When FeRh₄Si₂ [R3̄m, #166] is calculated with r²SCAN (remark: the magnetic order is undecided), the FM stabilisation energy against the most favourable competing order is 4 meV per magnetic atom.